At the LDA level, a neutral N vacancy (next to 3 Ta and 3 W) in TiTaWN3 (space group P3m1) (24-atom cell, from the pure elements) (remark: doubtful: it includes the strain energy of another functional's geometry) shows a defect formation enthalpy ΔH_f of 4.4 eV.

According to GGA-PBE, a (111)-cut slab of Al (approximately 12 Å thick) has a lattice parameter along the a axis of 2.855 Å, an average distance from each atom to its closest neighbor of 2.855 Å and an out-of-plane distance between the outermost atoms of 9.433 Å.

At the r²SCAN level, Cd3ZnTe2Se2 (space group Amm2) shows a cell volume per atom of 30 Å³ per atom.

At the optB88-vdW level, ScAl2InN4 (space group Cmmm) (remark: doubtful) shows a m_e* of 0.33 mₑ.

At the LDA level, a 2D sheet of ordered InTe0.5Se0.5 (space group P3m1) (2L) shows an ionisation energy of 5.4 eV.

At the r²SCAN level, the (010) surface of Cu2GeSe3 (space group Cc) (17.6 Å film) shows a conduction band minimum below the vacuum level of 4.8 eV.

According to optB88-vdW, WTiGe2 (space group Pmm2) has a N(E) within ~0.4 eV of E_F of 0.481 states/eV per atom.

At the GGA-PBEsol level, the (010) surface of Ni2GeSi (space group P21/m) (8.4 Å film) shows a WF of 4.8 eV.

According to PET-OMat-S (machine-learned potential), the orthorhombic MgSiN2 (010) surface (d_slab = 6.5 Å) has a surface formation energy of 1.9 J/m².

At the PBE+D3 level, Se substituting for P in zinc-blende AlP (space group F-43m) (1 in 16) (remark: doubtful: it includes the strain energy of another functional's geometry) shows a substitution energy E_sub of 0.5 eV.

At the GGA-PBE level, the Ti3Co2NiSi3 (110) surface (space group Amm2) (d_slab = 7.0 Å) shows a WF of 4.1 eV.

According to PET-OMAD-S (machine-learned potential), the (001) surface of CdO (space group Fm-3m) (14.1 Å film) has a surface formation energy of 0.6 J/m². Experiment gives CdO (Fm-3m) a mean surface energy of 0.5 J/m² (rough surface enthalpy from heat of dissolution of powder, heat of solution calorimetry).

At the GGA-PBE level, PdPt3Ge4 (space group Pm) shows a calculated electronic band gap of 0.0 eV.

At the PET-MAD-S 1.6 (machine-learned potential) level, ordered Cd0.75Hg0.25Te (space group P-43m) shows a bulk modulus B of 38 GPa.

At the r²SCAN level, ordered Zr0.5Ti0.5N (space group Amm2) shows a lattice parameter along the a axis of 4.441 Å, a cell length b of 4.448 Å and a lattice parameter c of 13.32 Å.

At the GGA-PBEsol level, ordered AlP0.5Sb0.5 (space group P3m1) shows a cell volume per atom of 25 Å³ per atom.